DFT results

GaAl4P2As3 [I-4m2], +1.5% axial strain along [110] at fixed cross-section / HISS / computed energy band gap: 2.42 eV
ordered NbSe0.5S1.5 [Cm] / HSE06+D3(BJ) / ΔEf: -1.19 eV per atom
CdIr2Sn2 [P-3m1] / MACE-MPA-0 (machine-learned potential) / ΔEf: -0.13 eV per atom
BaLa2Ag [P4mm] / HSE06 / ΔEf: -0.07 eV per atom